Simulation summary

Formula, Case, Functional, Remark, Bader charge of O (ground state) [e], "Bader charge of O (with the core hole, counting its charge) [e]", Adsorbate's gain of Bader electrons with the core hole (which overstates the charge transfer)
"hydroxylated α-cristobalite SiO2(101) (single silanols, 4.9 OH/nm²)", "O atom (in C10H12HfLaO3; bonded to H, Hf and La) of the adsorbed product of the step Hf-O-H* + LaCp3 → Hf-O-La(C5H5)2* + CpH (earlier: HfCl4 binds at O-H and loses Cl as HCl, then H2O replaces the grafted group's Cl with OH, releasing HCl (three times)), coverage 0.61 per nm²", r2SCAN on r2SCAN+rVV10 geometries, the product may have lower forms, -1.29, -0.83, 0.15